Bi3O4Cl in P4/mmm, on the lattice of Bi3O4Br / PBEsol / Voigt–Reuss–Hill shear modulus: 24.46 GPa / isotropic Young's modulus in the Voigt–Reuss–Hill (VRH) scheme: 64.24 GPa / single-crystal elastic constant C11: 138.2 GPa / single-crystal elastic constant C12: 73.38 GPa / single-crystal elastic constant C13: 21.22 GPa
TiSn₂Se₆, 2D form, biaxial in-plane strain ε = +4% / r2SCAN / E_vac − E_VBM: 6.34 eV
Nd₃GeN in Pm3̄m / PET-OMat-S (machine-learned potential) / bulk modulus B0: 79 GPa
AuGe4BiSb4 in P2, at 3 GPa / r2SCAN / V/N: 23.8 Å3/atom
Mg₂CdZnO₄ in Pm, uniaxially strained by +0.8% along [100] / HSE06@PBE / theoretical minimum direct band gap: 2.950 eV
PbCdZnSe₃ in P3m1 / HSE06 / theoretical minimum direct band gap: 2.074 eV
LaMnTiPb₂ in I4̄m2 / MS-PBEl (remark: not the ground state; doubtful: it includes the strain energy of another functional's geometry) / formation energy: -0.23 eV per atom
Ga8As7Sb in R3 / PBEsol / mass density: 5.772 g/cm3 / average nearest-neighbor distance: 2.462 Å / a-axis length: 9.947 Å / unit cell dimension c: 12.13 Å / average Ga-site bond length (4 nearest neighbors): 2.516 Å
HfTiVN₄ in Cmc2₁ / PBEsol / lowest Γ-point phonon frequency excluding acoustic modes (imaginary reported as negative): 83.54 cm⁻¹
Tl₂ZnF₄ in I4/mmm / TASK / theoretical bandgap energy: 5.41 eV
Zr₃S₄Te₂ in P3m1, 4.5 GPa / r²SCAN+D3(BJ) / V/N: 22.9 Å3/atom
stannite Cu₂ZnSiTe₄ / LDA / V/N: 25.5 Å3/atom
calcium monoselenide (CaSe) in P6₃/mmc / B1WC / theoretical minimum direct band gap: 3.459 eV; vs lab value: CaSe (phase not stated): smallest direct gap = 4.9 eV (2 K, at X)
germanium carbide (GeC) in P3m1 / HSE06 / V/N: 11.9 Å3/atom
IrSn2 in Fm-3m, -0.8% biaxial strain in the (001) plane / BLYP / N(E) within ~0.2 eV of EF: 0.488 states/eV per atom / mean Fermi velocity ⟨vF⟩: 6.816 10⁵ m/s / energy relative to the unstrained structure: 1.382 meV atom⁻¹ / half-trace of the in-plane stress tensor (compression negative): -1.130 GPa
C₉Si₇ in P3m1 / PBEsol / V/N: 10.0 Å3/atom
silicon(IV) oxide (SiO₂) in Pnma / PBEsol / electron effective mass: 0.48 m0; vs lab value: SiO2 (amorphous): electron mass = 0.5 m_e (film, tunnelling effective mass, thermally grown thin oxide, Fowler-Nordheim tunnelling)
ditantalum pentoxide (Ta₂O₅) in C2/m, uniaxially strained by +2.4% along [001] / HSE06 / a-axis length: 8.704 Å / cell length b: 6.629 Å / unit cell dimension c: 6.030 Å / mass density: 5.728 g/cm3 / average nearest-neighbor distance: 1.872 Å / shortest bond length from Ta to its first coordination sphere: 1.851 Å; vs lab value: unstrained Ta2O5 (α (tetragonal)): density = 8.37 g/cm³ (296 K)
InGa6As7 in R3m / r2SCAN / directional harmonic mean hole mass ⟨1/mh*⟩⁻¹: 0.143 m0
Co9AgCu2 in P-1 / PBEsol / a-axis length: 4.340 Å / cell length b: 6.641 Å / unit cell dimension c: 9.668 Å / mass density: 9.537 g/cm3 / average nearest-neighbor distance: 2.431 Å / shortest bond length from Ag to its first coordination sphere: 2.537 Å
TaMnNiRh in I4̄m2, uniaxially strained by +1.5% along [001] / AM05 / magnetic moment: 0.00 μB/atom
Y₆GeTe₃Se₂ in C2/m / MACE-MPA-0 (machine-learned potential) / formation energy: -1.50 eV per atom
Sr2Fe4GeP3 in Amm2, +1.5% shear strain between [100] and [010] / PBEsol / N(E) within ~0.2 eV of EF: 0.534 states/eV per atom / energy relative to the unstrained structure: 0.925 meV atom⁻¹ / shearing stress (τ): 1.238 GPa
Hf₅Mn₄Fe in P4/mmm / PBEsol / theoretical bandgap energy: 0.00 eV